[r2SCAN + spin-orbit coupling] MgSeO3 (magnesium selenite) (Pnma), holes: S (600 K, doping 1e+18 cm⁻³) = 754 μV/K, S (600 K, doping 1e+19 cm⁻³) = 556 μV/K, S (600 K, doping 1e+20 cm⁻³) = 358 μV/K, S (600 K, doping 1e+21 cm⁻³) = 169 μV/K
[HSE06 + spin-orbit coupling] Ba6HfO8 (Fm-3m), electrons: S (600 K, doping 1e+18 cm⁻³) = -528 μV/K, S (600 K, doping 1e+19 cm⁻³) = -332 μV/K, S (600 K, doping 1e+20 cm⁻³) = -160 μV/K, S (600 K, doping 1e+21 cm⁻³) = -93 μV/K
[HSE06 + spin-orbit coupling] Ga2SiTe (I-42d), holes: S (600 K, doping 1e+18 cm⁻³) = 522 μV/K, S (600 K, doping 1e+19 cm⁻³) = 330 μV/K, S (600 K, doping 1e+20 cm⁻³) = 166 μV/K, S (600 K, doping 1e+21 cm⁻³) = 67 μV/K
[HSE06 + spin-orbit coupling] Ba5Sb2OSe (P4/mmm), holes: S (600 K, doping 1e+18 cm⁻³) = 462 μV/K, S (600 K, doping 1e+19 cm⁻³) = 266 μV/K, S (600 K, doping 1e+20 cm⁻³) = 95 μV/K, S (600 K, doping 1e+21 cm⁻³) = 47 μV/K
[HSE06 + spin-orbit coupling] La3Ta2N5Se2 (I4/mmm), holes: S (600 K, doping 1e+18 cm⁻³) = 543 μV/K, S (600 K, doping 1e+19 cm⁻³) = 351 μV/K, S (600 K, doping 1e+20 cm⁻³) = 173 μV/K, S (600 K, doping 1e+21 cm⁻³) = 68 μV/K
[HSE06 + spin-orbit coupling] BaB2O4 (BBO) (R-3c), holes: S (600 K, doping 1e+18 cm⁻³) = 749 μV/K, S (600 K, doping 1e+19 cm⁻³) = 551 μV/K, S (600 K, doping 1e+20 cm⁻³) = 352 μV/K, S (600 K, doping 1e+21 cm⁻³) = 148 μV/K
[r2SCAN + spin-orbit coupling] Mg3CaO4 (Pmmm), holes: S (600 K, doping 1e+18 cm⁻³) = 751 μV/K, S (600 K, doping 1e+19 cm⁻³) = 553 μV/K, S (600 K, doping 1e+20 cm⁻³) = 358 μV/K, S (600 K, doping 1e+21 cm⁻³) = 184 μV/K
[r2SCAN + spin-orbit coupling] Ga5Ca3 (Cmcm), holes (remark: The undoped crystal's own electrons and holes change the coefficient by 10 μV/K or more up to 10²¹ per cm³ at 300 K, up to 10²¹ at 600 K and up to 10²¹ at 900 K, and the second set's often at heavier doping and lower temperature too. Those values hang on the overlap, and on giving electrons and holes the same relaxation time. r2SCAN can close a real gap. HSE06 gives these bands no gap): S (600 K, doping 1e+18 cm⁻³) = 12 μV/K, S (600 K, doping 1e+19 cm⁻³) = 12 μV/K, S (600 K, doping 1e+20 cm⁻³) = 12 μV/K, S (600 K, doping 1e+21 cm⁻³) = 10 μV/K
[HSE06 + spin-orbit coupling] Cd3ZnO4 (P-43m), electrons: S (600 K, doping 1e+18 cm⁻³) = -363 μV/K, S (600 K, doping 1e+19 cm⁻³) = -179 μV/K, S (600 K, doping 1e+20 cm⁻³) = -58 μV/K
[r2SCAN + spin-orbit coupling] LuCsS2 (R-3m), electrons: S (600 K, doping 1e+18 cm⁻³) = -597 μV/K, S (600 K, doping 1e+19 cm⁻³) = -399 μV/K, S (600 K, doping 1e+20 cm⁻³) = -209 μV/K, S (600 K, doping 1e+21 cm⁻³) = -68 μV/K
[HSE06 + spin-orbit coupling] GaNbO4 (gallium niobate) (I-4), electrons: S (600 K, doping 1e+18 cm⁻³) = -655 μV/K, S (600 K, doping 1e+19 cm⁻³) = -458 μV/K, S (600 K, doping 1e+20 cm⁻³) = -272 μV/K, S (600 K, doping 1e+21 cm⁻³) = -122 μV/K
[HSE06 + spin-orbit coupling] SnCaTeO6 (P-31c), electrons: S (600 K, doping 1e+18 cm⁻³) = -474 μV/K, S (600 K, doping 1e+19 cm⁻³) = -279 μV/K, S (600 K, doping 1e+20 cm⁻³) = -112 μV/K